## orthorhombic Al3NPAs (Imm2, No. 44)
r2SCAN results
remark: doubtful
directionally averaged hole effective mass (harmonic mean): 0.370 m₀

## cubic SnPdYLi (F-43m, No. 216)
r2SCAN results
directionally averaged hole effective mass (harmonic mean): 0.224 m₀

## LiAl2NbO6 (R3)
PBEsol results
directionally averaged hole effective mass (harmonic mean): 2.311 m₀
G_VRH: 84.07 GPa
Young's modulus (Voigt–Reuss–Hill average): 215.7 GPa
elastic constant C11: 317.1 GPa
elastic constant C12: 144.2 GPa

## tetragonal Bi2Ca2RbCs (P4mm, No. 99)
LDA results
remark: doubtful
directionally averaged hole effective mass (harmonic mean): 0.827 m₀